{"formula": "amorphous SiO2 surface bearing 4.1 OH groups per nm²", "case": "(tert-butylimido)tris(dimethylamido)tantalum adsorbed, 1.45 nm² periodic slab model", "xc": "r2SCAN+rVV10", "remark": "one patch of a glass that a learned potential made; the slab has a lower form", "shortest distance from the molecule's N to the surface's H [Å]": 1.63, "elongation of the molecule's most stretched Ta-N bond on adsorption [%]": 3, "net Bader charge of the adsorbed molecule [e]": 0.14}
{"formula": "amorphous Ta2O5 surface bearing 4.7 OH groups per nm²", "case": "tetrakis(dimethylamido)hafnium adsorbed on a full inhibitor layer of bis(dimethylamino)dimethylsilane (bound by SiMe2(NMe2)2 + H* → SiC4H12N* + C2H7N; 3.1 per nm²), less one molecule per cell,, 1.27 nm² periodic slab model", "xc": "r2SCAN+rVV10", "remark": "one patch of a glass that a learned potential made; the slab has a lower form", "shortest distance from the molecule's N to the surface's H [Å]": 1.56, "height of the precursor's Hf above the undisturbed layer's top heavy atom [Å]": -0.9, "net Bader charge of the adsorbed molecule [e]": 0.13}
{"formula": "β-Si3N4(0001) with 6.0 OH and 6.0 NH per nm²", "case": "bis(dimethylamino)dimethylsilane adsorbed, 1.50 nm² cell", "xc": "r2SCAN+rVV10", "remark": "the slab has a lower form", "shortest distance from the molecule's N to the surface's H [Å]": 1.51, "elongation of the molecule's most stretched Si-N bond on adsorption [%]": 4, "net Bader charge of the adsorbed molecule [e]": 0.13}
{"formula": "amorphous HfO2 with 6.7 OH per nm²", "case": "tetrakis(dimethylamido)hafnium adsorbed on a full inhibitor layer of methanethiol (bound by MeSH + OH* → CH3S* + H2O; 3.3 per nm²), less one molecule per cell,, 1.19 nm² cell", "xc": "r2SCAN+rVV10", "remark": "one patch of a glass that a learned potential made", "shortest distance from the molecule's N to the surface's H [Å]": 1.73, "height of the precursor's Hf above the undisturbed layer's top heavy atom [Å]": 0.5, "net Bader charge of the adsorbed molecule [e]": 0.07}
{"formula": "native oxide of tungsten, modeled as amorphous WO3 with 4.1 OH per nm²", "case": "aniline adsorbed, 1.46 nm² periodic slab model", "xc": "r2SCAN+rVV10", "remark": "one patch of a glass that a learned potential made", "shortest distance from the molecule's N to the surface's H [Å]": 1.61, "shortest distance from the molecule's H to the surface's O [Å]": 2.29, "net Bader charge of the adsorbed molecule [e]": 0.14}
{"formula": "clean (110) surface of tungsten", "case": "NH3 adsorbed on a full inhibitor layer of acetic acid (bound by AcOH → C2H3O2* + ½ H2; 7.4 per nm²), 1.48 nm² periodic slab model", "xc": "r2SCAN+rVV10", "shortest distance from the molecule's N to the surface's H [Å]": 2.70, "net Bader charge of the adsorbed molecule [e]": 0.01}
{"formula": "Cu2O(100) with 5.6 bridging OH per nm² (a model of copper's native oxide)", "case": "bis(tert-butylimido)bis(dimethylamido)molybdenum adsorbed, 1.43 nm² cell", "xc": "r2SCAN+rVV10", "shortest distance from the molecule's N to the surface's H [Å]": 1.93, "net Bader charge of the adsorbed molecule [e]": 0.04}
{"formula": "amorphous InGaZnO4 with 6.9 OH per nm²", "case": "(dimethylamino)trimethylsilane adsorbed, 1.16 nm² cell", "xc": "r2SCAN+rVV10", "remark": "one patch of a glass that a learned potential made; the slab has a lower form", "shortest distance from the molecule's N to the surface's H [Å]": 1.63, "net Bader charge of the adsorbed molecule [e]": 0.09}
{"formula": "amorphous Al2O3 surface bearing 7.2 OH groups per nm²", "case": "bis(tert-butylimido)bis(dimethylamido)molybdenum adsorbed on a full inhibitor layer of bis(dimethylamino)dimethylsilane (bound by SiMe2(NMe2)2 + H* → SiC4H12N* + C2H7N; 1.8 per nm²), less one molecule per cell,, 1.11 nm² periodic slab model", "xc": "r2SCAN+rVV10", "remark": "crowded by its periodic images; it binds more strongly between the inhibitors; one patch of a glass that a learned potential made; the slab has a lower form", "shortest distance from the molecule's N to the surface's H [Å]": 1.71, "height of the precursor's Mo above the undisturbed layer's top heavy atom [Å]": 0.5, "net Bader charge of the adsorbed molecule [e]": 0.07}
{"formula": "Si(100) (2×1) reconstructed surface with every dimer atom capped by one H", "case": "(cyclopentadienyl)tris(dimethylamido)hafnium adsorbed, 1.18 nm² periodic slab model", "xc": "r2SCAN+rVV10", "shortest distance from the molecule's N to the surface's H [Å]": 2.52}